{"compound": "Hg3ZnSeTe3", "space_group": "Pmm2", "system": "+0.8% biaxial strain in the (001) plane", "method": "PET-OMAD-S (machine-learned potential)", "strain-induced change in total energy [meV atom⁻¹]": 0.477, "average in-plane stress (tensile positive) [GPa]": 0.302}
{"compound": "RaMgPH", "space_group": "P3m1", "system": "-1% biaxial strain in the (0001) plane", "method": "rVV10+SOC", "strain-induced change in total energy [meV atom⁻¹]": 1.477, "average in-plane stress (tensile positive) [GPa]": -1.067}